With rev-vdW-DF2, we obtain for the reaction (EtCp)* → cyclo[C(CHCH3)CHCHCHCH]* + H* on Si-terminated IrSi(011) (axes b < a < c) a breaking C-H bond distance at the TS of 1.41 Å, an abs(ν$_{imag}$) at the TS, rigid slab of 746 cm^-1, a q$_{Bader}$(ads) at the TS of -0.81 e and a ZPE correction to the forward barrier of -0.16 eV.

With harmonic transition-state theory on RPBE//rev-vdW-DF2, we obtain for TaNF$_2$(ads) → TaNF(ads) + F(ads) on ε-TaN(10$\bar{1}$1) (N termination) a decadic logarithm of the forward rate coefficient in s⁻¹ at 200 °C of 6.9, a decadic logarithm of the forward rate coefficient in s⁻¹ at 300 °C of 8.0, a decadic logarithm of the forward rate coefficient in s⁻¹ at 400 °C of 8.7 and a log10 k$_b$ (s⁻¹ per site, unit coverages) at 300 °C of 4.9.

Calculations on gas-phase ligand exchange between RhF$_6$ and AlH$_3$ to form RhHF$_5$ and AlH$_2$F with PBE0-D3(BJ)//ωB97X-D3(BJ) (remark: not checked against measurements; a species has a lower, rearranged form) yield a reaction enthalpy ΔH$_r$ (298 K) of -239.1 kJ/mol.

Calculations on Ga on Sr's site in cubic SrTiO3 [Pm-3m] (with the pure elements as reservoirs) with rev-vdW-DF2 with HSE06 band edges (remark: not checked against measurements) yield a formation energy with the Fermi level at midgap of 4.29 eV and a favored charge state for the Fermi level at the gap center of 1 e.

With r2SCAN ΔSCF on r2SCAN+rVV10 geometries, we obtain for a surface O atom (bonded to H, and to Sn of the adsorbate; 3.2 Å above the adsorbate-free surface's top heavy atom) beside reacted SnF4 (split into F3HOSn (with OH from the slab, on O) and F (on Al)) on (0001)-oriented α-Al$_2$O$_3$ with its surface hydroxylated to 15.3 bridging OH per nm² (surface concentration Γ = 0.73 nm⁻²) (remark: its lab check passed, but had no case like this; other products may be lower; less sure, as electrons probably drifted into a level that the hole pulls down) an O 1s core ionization energy (relative to the vacuum level of the surface with no adsorbate, calibrated using one experimental peak) of 536.42 eV, a binding energy offset of the oxygen 1s photoemission peak from the substrate's own peak of 2.18 eV and a relaxation contribution to the O 1s chemical shift with respect to the substrate peak of 0.68 eV.

Calculations on a Ga dangling bond (backed by three N) near the interface of HfO2 on GaN(0001) (0.7 Å into the GaN from interface 1, the Ga face, (0001), of GaN against HfO2, total charge 0, reaction: Ga• + H2 → Ga-H + H) with r2SCAN+rVV10 (remark: one path at one site in one model; the end was held apart, and is no minimum; the released atom ends up bonded, not free; not checked against measurements) yield an energy change of the reaction (products minus reactants) of 0.81 eV.

With DFT-PBEsol, we obtain for barium-doped ZrO$_2$ in the polar Pca2_1 phase, Ba on 3.12% of cation sites with compensating V_O on 1.56% of O sites (0 GPa, Zr$_{31}$BaO$_{63}$ quasirandom supercell, single configuration, single domain, 1-axis on the long axis, 3-axis on the polarization vector as defined from cubic fluorite) (remark: not checked against measurements) a piezoelectric modulus e$_{33}$ of -1.53 C/m2, a piezoelectric modulus e$_{31}$ of -1.53 C/m2, a piezoelectric modulus e$_{32}$ of -1.95 C/m2, a piezoelectric modulus e$_{15}$ of -0.26 C/m2 and a piezoelectric modulus e$_{24}$ of 0.69 C/m2.

Calculations on a P atom occupying a Si lattice site in alpha-quartz SiO$_2$ (charge 0, spin 1/2, about C2 symmetry, nucleus: P with 4 O at 1.59 to 1.67 Å, part of the defect and with the most spin) with r2SCAN on HSE06 geometries (remark: this charge is never the stable one; the isotropic part lacks core polarization) yield an isotropic component of the phosphorus-31 hyperfine tensor of 3125 MHz and a ³¹P anisotropic hyperfine coupling constant b (A∥ = a + 2b) of 134 MHz.

Calculations on an In atom (bonded to 7 O; to 6 O without the defect; 3.56 Å from the defect) at an O vacancy holding one H (charge -1; as H on metal; the missing O was bonded to 3 In and 1 Ga; nearest metals In at 1.8 Å, In at 2.4 Å, Ga at 2.6 Å, In at 3.5 Å and In at 3.6 Å) in amorphous In-Ga-Zn oxide (In:Ga:Zn = 2:1:1) with HSE06 on r2SCAN geometries (remark: such values missed their lab check, which had only other elements; a learned potential made the glass; it may ionize in a larger cell; metals trap two of the electrons, and in HSE06 such forms are almost never as stable as charge +1; includes a lasting rearrangement of the glass) yield a ¹¹⁵In quadrupolar coupling constant C_Q of 107 MHz.

Calculations on the aqueous cleavage of the Si-Si bond of SiH2(OH)-SiH2PH2 (a cluster model of phosphorus-doped silicon) by HF2⁻ (with 3 extra explicit water molecules and 1 M etchant, via an associative route) with ωB97M-V/SMD//B3LYP-D4 (remark: this method missed its lab check) yield a complexation free energy at 25 °C (reactant complex minus separated reactants) of 20.7 kJ/mol, a Gibbs free energy of the first transition state (Si-F bond formation and 2 H transfers) relative to the separated reactants at 25 °C of 58.4 kJ/mol, a relative Gibbs energy of intermediate 1 (adduct, 25 °C, separated reactants = 0) of 35.0 kJ/mol, a relative Gibbs free energy of transition state 2 at 25 °C (Si–Si bond cleavage and H transfer, separated reactants taken as zero) of 66.8 kJ/mol, a Gibbs free energy change at 25 °C from the separated reactants to the second intermediate, with the bond broken and a new group bonded to the central atom of 50.6 kJ/mol and a Gibbs free energy of the product complex relative to the separated reactants at 25 °C of -108.1 kJ/mol.

With scalar-relativistic r2SCAN, we obtain for an isolated pair of neutral Al and Ag atoms (lowest electronic state found, classical scattering by the repulsive part of the potential, Al striking Ag at rest, by laboratory energy) (remark: not checked against measurements) a cross-section for nuclear stopping at an energy of 125 eV of 146 eV Å², a cross-section for nuclear stopping at an energy of 375 eV of 270 eV Å², a cross-section for nuclear stopping at an energy of 1250 eV of 448 eV Å² and a cross-section for nuclear stopping at an energy of 3750 eV of 643 eV Å².

Calculations on the gas-phase dissociation InMe(NMe2) → In(NMe2) + CH3 with ωB97M-V//ωB97X-D3(BJ) (remark: not checked against measurements) yield an energy required to break the bond at T = 0 K of 0.82 eV.

With HSE06 on r2SCAN geometries, we obtain for an O atom (bonded to 1 In, 1 Ga and 1 Zn; 2.48 Å from the defect) at an O vacancy holding two H (charge +2; as one H on metal and a hydroxyl; the missing O was bonded to 2 In, 1 Ga and 1 Zn; nearest metals Zn at 2.0 Å, Ga at 2.1 Å, In at 2.6 Å, In at 2.7 Å and Ga at 3.3 Å) in reduced-density amorphous InGaZnO$_4$ (ρ = 4.75 g cm⁻³) (remark: such values missed their lab check; a learned potential made the glass; the sign means little, as η is near 1) a ¹⁷O QCC (C_Q) of 4.77 MHz.

With PBEsol ΔSCF on r2SCAN+rVV10 geometries, we obtain for a surface N atom (bonded to H and 3 Ga; level with the adsorbate-free surface's top heavy atom) beside reacted acetylacetone (enol) (split into C5H7O2 (on Ga) and H (on N)) on clean (10$\bar{1}$0) surface of GaN (surface concentration Γ = 1.01 nm⁻²) (remark: its lab check passed, but had no case like this; other products may be lower) a N 1s core ionization energy (relative to the vacuum level of the surface with no adsorbate, calibrated using one experimental peak) of 403.01 eV and a binding energy offset of the nitrogen 1s photoemission peak from the substrate's own peak of 0.93 eV.

With scalar-relativistic r2SCAN, we obtain for the isolated neutral Tc–In diatomic system (collision: head-on, energy: CM frame, electronic state: lowest found) (remark: not checked against measurements) an apsis of the collision at 300 eV of 0.939 Å, an apsis of the collision at 1000 eV of 0.701 Å and an apsis of the collision at 3000 eV of 0.502 Å.

Calculations on the gas-phase abstraction pathway from SnCl$_4$ + SiH$_3$ to SnCl$_3$ + SiH$_3$Cl with ωB97X-D3(BJ) yield a Hirshfeld charge q(Sn) in the first product of 0.51 e, a r_Si–Cl (new bond in product 2) of 2.05 Å, a Mayer bond order (MBO) of the newly formed Si–Cl bond in the second product of 1.13 and a Hirshfeld charge of the silicon atom in the second product of 0.34 e.

Calculations on off-center substitutional C at the Ni site in Ni-Al compound Ni$_2$Al$_3$ [P$\bar{3}$m1] with RPBE + defect scattering theory (remark: not checked against measurements) yield a direction-averaged residual resistivity per atomic percent in the dilute limit of 42.2 μΩ cm per at.%.

Calculations on the gas-phase reaction e + NFCl → NF + Cl⁺ + 2e with B2GP-PLYP-D3(BJ)//ωB97X-D3(BJ) (remark: not checked against measurements) yield a 0 K thermochemical threshold energy of 14.74 eV.

With LAK ΔSCF on r2SCAN geometries, we obtain for an O atom (neighbours Ga at 1.79 Å (which has 4 O), Ga at 1.88 Å (4 O), Ga at 1.91 Å (5 O)) in amorphous Ga-Zn-O with Ga:Zn = 5:1 (defect-free, melt-quenched sample 2) (remark: not checked against measurements; a learned potential made the glass) an O 1s chemical shift in binding energy, referenced to the average of all O sites in the defect-free film of 0.82 eV.

With r2SCAN+rVV10, we obtain for a 5-atom Sb cluster on Mo(110) (lowest form found, unreacted with the surface) (remark: this method missed its lab check; a much lower form may have been missed; a larger cell may hold a lower, longer shape) an energy per atom to break the cluster up completely into isolated adatoms on the surface of -0.20 eV, an E$_{detach}$ (one atom to an isolated adatom) of -0.07 eV, an E$_b$ = (E$_{slab}$ + n E$_{atom}$ − E$_{cluster}$/slab)/n of 4.66 eV and an E$_{frag}$ (3 + 2 atoms, fragments adsorbed) of -0.30 eV.

With HSE06 at r2SCAN's lattice, we obtain for Si on Hf's site in HfSiO4 [I41/amd] (charge -1, C1 symmetry, atom: the defect's Si, with 3 O as neighbours) a largest wavenumber from the one-atom partial Hessian (rest of the lattice frozen) of 468 cm^-1.

Calculations on a Re atom occupying a Ge lattice site in zinc-blende Ge$_{0.5}$Si$_{0.5}$ (ordered approximant, net defect charge -1 e, e-ph scattering omitted) with PBEsol (partly with r2SCAN force constants) + T-matrix and Boltzmann transport (remark: the same calculation in r2SCAN missed its lab check on dopants that give free carriers; the real, disordered material conducts heat much less well) yield a critical defect density n$_c$ for a 10% loss of lattice thermal conductivity (LTC) at 300 K of 2.5e+18 cm⁻³ and a critical defect density n$_c$ for a 50% loss of lattice thermal conductivity (LTC) at 300 K of 5.2e+19 cm⁻³.

Calculations on a surface W atom (bonded to 10 W, and to S of the adsorbate; level with the adsorbate-free surface's top heavy atom) beside intact adsorbed thiophene on bare W(110) slab (surface concentration Γ = 0.88 nm⁻²) with r2SCAN on r2SCAN+rVV10 geometries (remark: at best metastable, as a reacted form is lower) yield a W Bader charge (ground state) of 0.15 e and a Bader charge on W in the core-hole state, including the charge of the hole of -0.44 e.

With r2SCAN on HSE06 geometries, we obtain for C on La's site in hexagonal La2O3 [P-3m1] (charge +3, spin 1, about C1 symmetry, nucleus: C with 3 O at 1.28 to 1.31 Å and 2 La at 3.10 to 3.21 Å, part of the defect, 3.82 Å from the atom with the most spin) (remark: a lower, rearranged state exists; not fully relaxed; in a test radical the isotropic part was over 25% off the all-electron value) a ¹³C Fermi contact term a of -2.72 MHz and an axial component b of the carbon-13 hyperfine tensor (A∥ = a + 2b) of 0.38 MHz.